Computed values

Formula	Case	Theory	Remark	in-plane σ_bulk parallel to the 7.34 Å cell edge at the same strain (σ > 0 in tension) [GPa]	in-plane normal stress of the equally strained bulk transverse to the 7.34 Å lattice vector (positive in tension) [GPa]	Magnitude of the in-plane shear stress along the 7.34 Å cell edge in the bulk crystal at the same strain [GPa]
isolated slab with 5 metal-atom layers built from bulk Fm-3m HfO₂ in the (111) orientation	at +3% biaxial strain, bare, held to its symmetry	r2SCAN+rVV10	not checked against measurements	9.37	9.37	0.00